r²SCAN run on MgZnO2 in Pmm2, Pmm2 order finished: formation energy = -2.3 eV per atom
HSE06@PBE run on Ca1 O2 Pb1 in P-6m2, no. 187 finished: theoretical energy band gap = 2.5 eV